Calculated properties

crystal & symmetry & system & theory & remark & result \\
\hline
gaseous WCl5(OEt)⁺ & - & doublet, cation of: pentachloro(ethoxo)tungsten & ωB97X-D3(BJ) & the ion is at best metastable & zero-point energy 2.135 eV \\
Si32C16O48H32 model of organosilicate glass (SiCOH) in which one bridge in four is CH2 & - & reaction Si-O + HBr → Si-Br + H-O of one molecule with one Si-O bond, single site chosen for a low-energy transition state: bond length 1.64 Å, Si under attack with 3 O and 1 C neighbors, departing O with 2 Si neighbors and a bond angle of 135° & r2SCAN on r2SCAN+rVV10 geometries & not checked against measurements; the glass is a bond-switching model & energy of the molecule beside the bond before it reacts (relative to the free gas and the empty glass) 0.17 eV \\
AlN & P6_3mc, #186 & WZ structure, constant hydrostatic P = 4 GPa, tension ∥ [2-1-10], other σ_ij relaxed, σ and ε referenced to the hydrostatic state at P & r2SCAN & - & strain enthalpy (at 15% tensile strain) 183.6 meV/atom; strain enthalpy (at 16.2% tensile strain) 208.0 meV/atom \\
C & Fd-3m & Cl on C's site, charge 0, spin 3/2, about C2v symmetry, nucleus: C with 4 C at 1.54 to 1.56 Å, 2.55 Å from the atom with the most spin, mean of 4 alike & r2SCAN on HSE06 geometries & the ground state is unsure & net spin on the atom (in its Voronoi cell) 0.017 electrons \\
amorphous phase of In-Ga-Zn-O with 1:1:2 cation stoichiometry & - & 90 O atoms, pristine structure from quench run 6 & r2SCAN with semicore states & such values missed their lab check; a learned potential made the glass & mean size of the quadrupole coupling C_Q of ¹⁷O (over all) 3.53 MHz; mean size of the quadrupole coupling C_Q of ¹⁷O (over the 35 bonded to 3 metals) 5.07 MHz; mean size of the quadrupole coupling C_Q of ¹⁷O (over the 54 bonded to 4 metals) 2.55 MHz \\
a bilayer of MoSSe (S-Mo-Se from the bottom) on MoSe2 in AbA AbA stacking & - & sites lettered from the bottom, anions in capitals, strained to a common lattice & optB86b-vdW & not checked against measurements & electrostatic potential step (vacuum above minus below) 673.4 mV \\
a-Ga-Zn-O (Ga:Zn = 1:2) containing an O_i defect & - & at a site where it rests at charge 0 as a peroxide ion, with O bonded to Zn at 1.97 Å, Ga at 2.21 Å, Zn at 2.24 Å, and O bonded to Zn at 1.93 Å, Zn at 2.00 Å, Fermi level at the conduction band minimum, against ½O2 & DD-PBE0 & a learned potential made the glass; not checked against measurements, and a related check on crystals missed; a single hole may be bound too weakly; one site in one model & formation energy (charge -1) -0.26 eV \\
bilayer of α-In2Se3-type Ga2S3 (fourfold side down) on α-In2Se3-type Ga2S3 (fourfold side up) in AcBbA BaAcB stacking & - & stacking sequence read from the bottom up, capital letters denote anions & HSE06 on r2SCAN+rVV10 geometries & not checked against measurements & theoretical band gap 2.65 eV \\
Mo & Im-3m, #229 & H_i migration, H2 pressure of 1 bar, dilute-solution approximation, neglecting tunneling and compound formation & RPBE + harmonic transition-state theory on rescaled r2SCAN geometries and vibrations & the same calculation in r2SCAN missed its lab check on activation energies & log10 of the permeability in atoms/(m s) (100 °C) 6.7; log10 of the permeability in atoms/(m s) (400 °C) 12.2; log10 of the permeability in atoms/(m s) (800 °C) 14.8 \\
V_O in a-In-Ga-Zn-O (In:Ga:Zn = 1:3:6) & - & S1 (154-atom structural model) & DD-PBE0 + transition-state theory with r2SCAN prefactors & a learned potential made the glass; not checked against measurements & log10 of the defect's diffusivity in cm²/s (at 100 °C, Fermi level at the conduction band minimum, with trapping at charge 0) -39.2; log10 of the defect's diffusivity in cm²/s (at 200 °C, Fermi level at the conduction band minimum, with trapping at charge 0) -30.8; log10 of the defect's diffusivity in cm²/s (at 300 °C, Fermi level at the conduction band minimum, with trapping at charge 0) -25.3; log10 of the defect's diffusivity in cm²/s (at 400 °C, Fermi level at the conduction band minimum, with trapping at charge 0) -21.5 \\
SiH(CH3)3* → Si(CH3)3* + H* on Ir(111) precovered with 11.6 F/nm² & - & surface cell area 1.03 nm² & harmonic transition-state theory on optB88-vdW//rev-vdW-DF2 & the same calculation in rev-vdW-DF2 missed its lab check on clean surfaces' barriers; an adsorbed state may be short-lived; may be too fast, as any rise to the separated fragments isn't counted & log10 of the forward rate constant in s⁻¹ (200 °C) 7.7; log10 of the forward rate constant in s⁻¹ (300 °C) 8.3; log10 of the forward rate constant in s⁻¹ (400 °C) 8.7 \\
Si(001)-2x1:F & - & reaction H(g) + F* → HF(g) (abstraction by a radical) at a surface Si atom, 2.36 nm² surface cell & r2SCAN+rVV10 & - & zero-point correction to the reaction energy (from the separated reactants to the separated products) 0.18 eV \\
Al(CH3)F2 adsorbed on Al-terminated γ-TiAl(110) & - & - & optB88-vdW//rev-vdW-DF2 & the same calculation in rev-vdW-DF2 missed its lab check on binding energies & harmonic free energy of adsorption at 10 Pa (200 °C) -0.60 eV; harmonic free energy of adsorption at 10 Pa (300 °C) -0.34 eV; harmonic free energy of adsorption at 10 Pa (400 °C) -0.08 eV \\
cleavage of the N,N'-dimethylacetamidinate ligand from AlH(Me-amd) adsorbed on Ni(111) (both fragments remaining adsorbed) & - & Me-amd: N,N'-dimethylacetamidinate & rev-vdW-DF2 & this method missed its lab check & activation barrier from the adsorbed reactant 0.41 eV \\
dried amorphous SiO2 surface exposing strained Si sites (free OH density 1.4 nm⁻²) & - & reaction MoO2Cl2 → MoO2Cl2* (in which the surface's O-Si bond parts) at a full inhibitor layer of (dimethylamino)trimethylsilane (bound by SiMe3(NMe2) → SiC3H9* + C2H6N*; 0.7 per nm²), 1.45 nm² periodic slab, gas held at 10 Pa & transition-state theory on optB88-vdW//r2SCAN+rVV10 & not checked against measurements; an unconfirmed saddle; one patch of a glass that a learned potential made; the product can fall back, so it assumes a further step that takes 1 s; the slab has a lower form; with estimated vibrations & log10 of the net rate per site in s⁻¹, ignoring competing reactions (250 °C) -0.7; log10 of the net rate per site in s⁻¹, ignoring competing reactions (400 °C) -2.4; log10 of the net rate per site in s⁻¹, ignoring competing reactions (550 °C) -4.4 \\
isolated neutral Sr–Os atom pair & - & lowest state found, impact parameter b = 0, vs. E_cm & scalar-relativistic LDA & not checked against measurements & distance of closest approach (at 300 eV) 0.939 Å; distance of closest approach (at 1000 eV) 0.701 Å; distance of closest approach (at 3000 eV) 0.516 Å \\